Computed values

| Crystal | System | Functional | Remark | Result |
|---|---|---|---|---|
| amorphous Al2O3 with 7.2 OH per nm² | reaction W(CO)6 → W(CO)5* + CO, 1.11 nm² cell | rev-vdW-DF2//r2SCAN+rVV10 | not checked against measurements; one patch of a glass that a learned potential made; other bonds change too; the slab has a lower form | energy of the adsorbed products relative to the separated reactants 0.10 eV; reaction energy from the separated reactants to the separated products 0.28 eV; byproduct desorption energy, E_des 0.18 eV |
| a-SiO₂ surface, OH coverage 4.1 nm⁻² | reaction O-H* + O-Si(SiCl3)Cl2* → (O)2Si(SiCl3)Cl* + HCl (later ligand exchange; following O-H* + Si2Cl6 → O-Si(SiCl3)Cl2* + HCl; the grafted Si is bonded to one O of the surface; SiCl3 = trichlorosilyl), 1.45 nm² slab cell | ωB97M-V//r2SCAN+rVV10 | not checked against measurements; may be largely strain; one patch of a glass that a learned potential made | overall reaction energy, products separated 1.01 eV; pre-desorption reaction energy (to adsorbed products) 0.73 eV; E_des (product) 0.27 eV |